[rMS-RPBEl] Hg2ZnS3 (100) in Cmc2_1, film 12.1 angstroms in thickness: IP = 5.66 eV
[PET-OMAD-S (machine-learned potential)] TiMoGe4 in Pmn2_1: volume = 15.8 A^3/atom
[PBEsol] Zr2VCo3 in P63/mmc, (10-10) surface, 4.3 Å film: surface formation energy = 2.51 J m-2
[r²SCAN+SOC] AlB2P2As (100) in C2, film 10.3 angstroms in thickness: calculated smallest direct gap = 0.801 eV
[LDA] CrAl12 (001) in Im-3, film 7.5 angstroms in thickness: net magnetization = 0.06 μB per atom
[PBEsol] Ti5AuIn4 in P4/mmm, neutral In-on-Ti antisite defect (In_Ti) (site 2 of 3), 40 atoms per supercell, pure elements as reference: E_f = 0.90 eV
[r²SCAN+rVV10] HfZrPtS6 in P3m1, N atom occupying a S lattice site (N_S) (site 5 of 6), 1 in every 24 substituted: calculated largest energy gap near the Fermi level = 0.844 eV, calculated gap between the highest occupied and lowest unoccupied levels = 0.844 eV
[PET-OMat-S (machine-learned potential)] vanadium digermanide in P6_222: B_0 = 131 GPa